Crystal & Symmetry & Case & Method & Remark & Isotropic ⁷³Ge hyperfine constant [MHz] & ⁷³Ge dipolar hyperfine constant T (A∥ = a$_{iso}$ + 2T) [MHz] \\
\hline
Ge & - & Mn at an interstitial site, at the measured lattice, charge +1, spin 2, about C3v symmetry, nucleus: Ge with 4 Ge at 2.43 to 2.44 Å, 5.02 Å from the atom with the most spin, mean of 3 alike & PBEsol on HSE06 geometries & the isotropic part lacks core polarization & -1.80 & -0.35 \\
quartz-type GeO$_2$ & - & N–Y complex (N$_{\mathrm{O}}$–Y$_{\mathrm{Ge}}$), charge +1, spin 1/2, about C1 symmetry, nucleus: Ge with 3 O at 1.73 to 1.79 Å and 1 N at 1.89 Å, part of the defect, 1.89 Å from the atom with the most spin & r²SCAN on HSE06 geometries & a lower, rearranged state exists; the isotropic part lacks core polarization & 20.4 & 0.60 \\
zinc-blende SiGe & - & Pd incorporated on the Si sublattice, an ordered alloy, charge -1, spin 1/2, about C1 symmetry, nucleus: Ge with 4 Si at 2.40 to 2.41 Å, 6.13 Å from the atom with the most spin & HSE & not the lowest state that a search found; the ground state is unsure; sensitive to the k-mesh; rough, as it's sensitive to the k-mesh; the isotropic part lacks core polarization & -12.9 & -1.67 \\
wurtzite AlN & P63mc & Ge on Al's site next to a vacancy of Al, charge -1, spin 1/2, about Cs symmetry, nucleus: Ge with 4 N at 1.79 to 1.91 Å, part of the defect, 4.9 Å from the atom with the most spin & PBEsol on HSE06 geometries & the isotropic part lacks core polarization & -0.24 & -0.06 \\
A-La$_2$O$_3$ & - & Ge–vacancy complex (Ge$_{\mathrm{La}}$–V$_{\mathrm{La}}$), charge -1, spin 1/2, about C1 symmetry, nucleus: Ge with 4 O at 1.76 to 1.79 Å, part of the defect, 3.37 Å from the atom with the most spin & DD-PBE0 on HSE06 geometries & this charge is never the stable one; the isotropic part lacks core polarization & 2.29 & -0.09 \\
GaN & - & Ge–Li complex (Ge$_{\mathrm{Ga}}$–Li$_{\mathrm{Ga}}$), charge 0, spin 1/2, about Cs symmetry, nucleus: Ge with 4 N at 1.83 to 1.89 Å, part of the defect, 5.12 Å from the atom with the most spin & r²SCAN on HSE06 geometries & the isotropic part lacks core polarization & 0.13 & -0.09 \\
cubic Y$_2$O$_3$ & - & Ge–O complex (Ge$_{\mathrm{Y}}$–O$_{\mathrm{i}}$), charge +2, spin 1/2, on the Y site with 6 O at a mean 2.28 Å, about C1 symmetry, nucleus: Ge with 5 O at 1.80 to 1.97 Å, part of the defect, 3.09 Å from the atom with the most spin & DD-PBE0 on HSE06 geometries & the isotropic part lacks core polarization & 1.10 & -0.06 \\